Computed values

* MoCl5* → MoCl4* + Cl* on Mo(110) already carrying 5.3 × 10¹⁴ CO/cm², 1.12 nm² cell: harmonic transition-state theory on r2SCAN+rVV10//rev-vdW-DF2 (remark: the same calculation in rev-vdW-DF2 missed its lab check on clean surfaces' barriers; an adsorbed state may be short-lived; it may split as it lands; may be too fast, as any rise to the separated fragments isn't counted) log10 of the forward rate constant in s⁻¹ (200 °C) 10.3, log10 of the forward rate constant in s⁻¹ (300 °C) 10.7, log10 of the forward rate constant in s⁻¹ (400 °C) 10.9
* gaseous YCl3(py)⁺, doublet, cation of: trichloro(pyridine)yttrium: ωB97X-D3(BJ) largest Cl-Y-N angle 110 degrees
* gas-phase dissociation B(NH2)(NHtBu)2 → B(NHtBu)2 + NH2: B2GP-PLYP-D3(BJ)//ωB97X-D3(BJ) (remark: not checked against measurements) bond dissociation energy at 0 K 5.10 eV
* zinc-blende SiGe (F-43m), Pd on Si's site, an ordered alloy, charge -1, spin 1/2, about C1 symmetry, nucleus: Ge with 4 Si at 2.40 Å, 5.96 Å from the atom with the most spin: HSE (remark: not the lowest state that a search found; the ground state is unsure; sensitive to the k-mesh; the isotropic part lacks core polarization) principal ⁷³Ge hyperfine value (smallest in size) -13.1 MHz, principal ⁷³Ge hyperfine value (middle in size) -13.4 MHz, principal ⁷³Ge hyperfine value (largest in size) -17.8 MHz
* gaseous Co(OH), name: hydroxocobalt: binary-encounter-Bethe (BEB) theory on Hartree-Fock orbitals with an ωB97M-V threshold (remark: not checked against measurements; its ionization threshold is unsure; spin-contaminated) electron-impact ionization rate coefficient (Maxwellian electrons, kT = 2 eV) 4e-16 m³/s
* TiSi (Pnma), interstitial I, another low site, I takes a site of Si and pushes that atom out, I next to 7 Ti and 3 Si, host Si displaced off the lattice sites, 0.24 Å from the nearest ideal Si site: RPBE on rescaled r2SCAN geometries (remark: not checked against measurements; the lowest interstitial has a host atom off its site, which may take a high barrier to reach; the small cell strains the interstitial, raising its energy) relative energy (above r2SCAN's most stable site, which has I next to 7 Ti and 4 Si, host Si displaced off the lattice sites; without zero-point energy) 0.13 eV
* unmodified platinum (111), ordered monolayer of the phosphonic acid C11H23O3P (R-PO(OH)2 → RPO3H* + ½ H2, R = undec-10-enyl): BEEF-vdW on rev-vdW-DF2 geometries (remark: not checked against measurements; a small difference, which magnifies errors; at one density or more, includes a rearrangement of the surface) reaction energy per added molecule (on going from 4.28 to 5.00 per nm², negative if favourable) -0.4 eV
* a Si dangling bond (backed by three O) with added O near the interface of nitrided SiO2 on Si(001), 5.9 Å into the amorphous SiO2 from interface 1: r²SCAN (remark: one site in one model; shallow levels aren't counted; a lower structure may be missing; the passivant also bonds to other atoms) stable charge across the gap of Si -1 e
* Al2O3 on InGaZn4O7 (both amorphous), Ga atom (bonded to 4 O at 1.82 to 1.90 Å; 3.2 Å from the defect's centre; 3.5 Å into the amorphous InGaZn4O7 from the interface) at an O vacancy with added N (charge +2; spin moment 1 μB; 0.6 Å into the amorphous InGaZn4O7 from the interface) in a stack: PBEsol ΔSCF on HSE06 geometries (remark: atoms' shifts narrowly missed their lab check; one small model of the interface; the mean of any spin-split line; includes a wider rearrangement of the stack) core-level Ga 2p binding-energy shift (relative to the same atom without the defect) 0.11 eV
* ClF3(ads) on clean Ni(111), coverage 1.20 per nm², reacted: split into Cl (on Ni) and 3 × F (on Ni), 3 Cl-F bonds opened: r2SCAN+rVV10 nonlocal dispersion term of the adsorption energy -0.37 eV
* SiO2 (amorphous, surface OH: 4.1 nm⁻²), band of the rock of CH2 bonded to C and N (mixed with the rock of CH3 bonded to C; 2 modes per cell) at the reacting site after the step O-H* + SiMe3(NEt2) → O-SiMe2(NEt2)* + CH4, 1.5 nm² cell: rev-vdW-DF2 (remark: not checked against measurements; one small patch, and a learned potential made the glass; the product may have lower forms) infrared intensity (per cell, field normal to the surface) 2.9 km/mol
* Si(100)-2×1 with the dangling bond of every dimer atom saturated by one H, etch step (*Si)2(*SiH)SiBr + HBr(g) → (*Si)(*SiH)SiBr2 + *SiH (HBr breaking the Si-Si back bond), 1.18 nm² cell: r2SCAN+rVV10 (remark: its k-points omit Γ, so the gap may be too wide) highest occupied level of the slab (before the step, relative to vacuum) -5.46 eV, lowest unoccupied level of the slab (before the step, relative to vacuum) -3.78 eV, highest occupied level of the slab (after the step, with any gaseous product gone, relative to vacuum) -5.63 eV, lowest unoccupied level of the slab (after the step, with any gaseous product gone, relative to vacuum) -3.87 eV
* hydroxylated monoclinic HfO2(-111) surface (2.3 terminal OH/nm², 2.3 bridging OH/nm²), C atom (in CH3Cl2Si; bonded to 3 H and Si) of reacted SiMeCl3 (split into CH3Cl2Si (on Hf and O) and Cl (on Hf)), coverage 0.76 per nm²: PBEsol ΔSCF on r2SCAN+rVV10 geometries (remark: not checked against measurements; other products may be lower) core-level C 1s binding-energy shift (relative to C bonded to 3 H and Si in gaseous SiMeCl3) -1.36 eV
* ordered Hf0.5Zr0.5O2 (No. 7), Y dopant on a Zr site paired with an interstitial H atom, polar orthorhombic phase, Hf and Zr in alternate (001) planes, charge -1, spin 1/2, about C1 symmetry, nucleus: Y with 7 O at 2.15 to 2.36 Å and 1 H at 2.69 Å, part of the defect, 5.09 Å from the atom with the most spin: HSE (remark: hardly checked against measurements for such a metal; this charge is never the stable one; the isotropic part lacks core polarization) isotropic ⁸⁹Y hyperfine coupling a 0.80 MHz, axial ⁸⁹Y hyperfine coupling b (A∥ = a + 2b) -0.10 MHz
* amorphous In-Ga-Zn oxide (In:Ga:Zn = 1:3:2), Zn atom (bonded to 4 O; 3.09 Å from the defect) at an O vacancy holding one H (charge -1; as H on metal; the missing O was bonded to 2 Ga and 2 Zn; nearest metals Ga at 1.8 Å, Zn at 2.2 Å, Ga at 2.4 Å, Zn at 3.3 Å and Ga at 3.6 Å): r²SCAN (remark: such values missed their lab check; a learned potential made the glass; metals trap two of the electrons, and in HSE06 such forms are almost never as stable as charge +1) quadrupole coupling C_Q of ⁶⁷Zn 22.1 MHz, field-gradient asymmetry η 0.63
* InGaZnO4 (amorphous, low density, 5.24 g/cm³), In atom (bonded to 5 O; to 6 O without the defect; 2.06 Å from the defect) at an O vacancy with one H 2.5 Å away (charge -1; as H on metal; the missing O was bonded to 2 In and 2 Zn; the metals nearest to the vacant site are In at 1.7 Å, Zn at 1.8 Å, In at 2.1 Å, Zn at 2.3 Å and Ga at 3.4 Å): r²SCAN (remark: such values missed their lab check, which had only other elements; a learned potential made the glass; it may ionize in a larger cell; metals trap two of the electrons, and in HSE06 such forms are almost never as stable as charge +1) quadrupole coupling C_Q of ¹¹⁵In -221 MHz, field-gradient asymmetry η 0.72